Simulation summary

Task: estimate the PBEsol result for LiCuGa$_2$Se$_2$S$_2$ (C2, #5).
Answer: lowest ω$_{opt}$(Γ) (< 0 if imaginary) 70.78 cm^-1